Within harmonic transition-state theory on rev-vdW-DF2, the reaction cyclo[CCHCHCHCH]* + O* → cyclo[CCCHCHCH]* + OH* on Mo(110) (remark: this method missed its lab check on barriers) is found to have a 200 °C forward rate constant per site at unit coverages, log10(k/s⁻¹) of 1.5, a 300 °C forward rate constant per site at unit coverages, log10(k/s⁻¹) of 3.5, a 400 °C forward rate constant per site at unit coverages, log10(k/s⁻¹) of 4.9 and a log10 of the reverse rate constant in s⁻¹ at 300 °C, per site at unit coverages of 8.5. Within harmonic transition-state theory on r2SCAN+rVV10//rev-vdW-DF2, the surface reaction between RuCl4* and AlH2* giving AlH2Cl* and RuCl3* on ruthenium (0001) (remark: the same calculation in rev-vdW-DF2 missed its lab check on barriers; further bonds break past the saddle) is found to have a 200 °C forward rate constant per site at unit coverages, log10(k/s⁻¹) of 8.4, a 300 °C forward rate constant per site at unit coverages, log10(k/s⁻¹) of 9.2, a 400 °C forward rate constant per site at unit coverages, log10(k/s⁻¹) of 9.8 and a log10 of the reverse rate constant in s⁻¹ at 300 °C, per site at unit coverages of 4.9. Within harmonic transition-state theory on r2SCAN+rVV10//rev-vdW-DF2, the reaction Ir(EtCp)(CO)2* + O* → Ir(CO)2* + cyclo[C(CH2CH3)(O)CHCHCHCH]* on Ir(111) (remark: the same calculation in rev-vdW-DF2 missed its lab check on barriers; the saddle is only one stage's, and another may be higher; a lower path, on which other bonds change too, may exist; a much lower path may exist; DFT didn't follow the whole path) is found to have a 200 °C forward rate constant per site at unit coverages, log10(k/s⁻¹) of -2.6, a 300 °C forward rate constant per site at unit coverages, log10(k/s⁻¹) of 0.1, a 400 °C forward rate constant per site at unit coverages, log10(k/s⁻¹) of 2.1 and a log10 of the reverse rate constant in s⁻¹ at 300 °C, per site at unit coverages of 2.5. Within harmonic transition-state theory on rev-vdW-DF2, RhH(PF3)2* → Rh(PF3)2* + H* on Rh(111) (remark: this method missed its lab check on barriers; a bond is so stretched that an adsorbate may be little more than its pieces; a ligand is bound by another atom than usual) is found to have a log10 of the rate constant of the forward reaction in s⁻¹ at 200 °C of 11.9, a log10 of the rate constant of the forward reaction in s⁻¹ at 300 °C of 12.1 and a log10 of the rate constant of the forward reaction in s⁻¹ at 400 °C of 12.2.